DFT results

GaTaHfC [P-3m1, no. 164], biaxially strained by +0.5% in the (11-20) plane; r2SCAN; length of lattice vector a: 3.204 Å; c lattice constant: 13.78 Å; theoretical density: 12.01 g cm⁻³; nearest-neighbor distance averaged over all atoms: 2.374 Å; shortest Hf–neighbor distance in the first coordination shell: 2.240 Å; d_max from Hf to its first coordination shell: 2.247 Å
Ba4SeTe3 [Pmmm, no. 47], pressure: 1.5 GPa; r2SCAN; length of lattice vector a: 4.844 Å; unit cell dimension b: 6.877 Å; c lattice constant: 9.722 Å; theoretical density: 5.184 g cm⁻³; nearest-neighbor distance averaged over all atoms: 3.396 Å; shortest Ba–neighbor distance in the first coordination shell: 3.344 Å
La2CuGaAl6 [P4mm]; r2SCAN; length of lattice vector a: 4.294 Å; c lattice constant: 10.91 Å; theoretical density: 4.730 g cm⁻³; nearest-neighbor distance averaged over all atoms: 2.664 Å
SrBa2S3 [Immm, no. 71]; HSE06; length of lattice vector a: 4.436 Å; unit cell dimension b: 6.303 Å; c lattice constant: 13.35 Å; theoretical density: 4.079 g cm⁻³; nearest-neighbor distance averaged over all atoms: 3.103 Å
PbAt2 [P63mc, no. 186], +1.2% [11-20] uniaxial strain; r2SCAN+rVV10; length of lattice vector a: 4.609 Å; c lattice constant: 14.48 Å; theoretical density: 7.757 g cm⁻³; nearest-neighbor distance averaged over all atoms: 3.312 Å; shortest Pb–neighbor distance in the first coordination shell: 3.312 Å; d_max from Pb to its first coordination shell: 3.317 Å
2H-TaS2 [P63/mmc, no. 194], biaxially strained by -1.5% in the (0001) plane; r2SCAN+D3(BJ); length of lattice vector a: 3.270 Å; c lattice constant: 12.15 Å; theoretical density: 7.236 g cm⁻³; nearest-neighbor distance averaged over all atoms: 2.453 Å; shortest Ta–neighbor distance in the first coordination shell: 2.453 Å; d_max from Ta to its first coordination shell: 2.453 Å [measured: unstrained TaS2 (hexagonal, P63/mmc): a = 3.314 Å, density = 6.86 g/cm³]
Cd4MgS2Se3 [Imm2, no. 44], biaxially strained by -1.5% in the (001) plane; r2SCAN; length of lattice vector a: 4.175 Å; unit cell dimension b: 4.183 Å; c lattice constant: 30.48 Å; theoretical density: 4.834 g cm⁻³; nearest-neighbor distance averaged over all atoms: 2.562 Å; shortest Cd–neighbor distance in the first coordination shell: 2.549 Å
BaSb [P-6m2, no. 187]; r2SCAN; length of lattice vector a: 5.458 Å; c lattice constant: 6.778 Å; theoretical density: 4.920 g cm⁻³; nearest-neighbor distance averaged over all atoms: 3.284 Å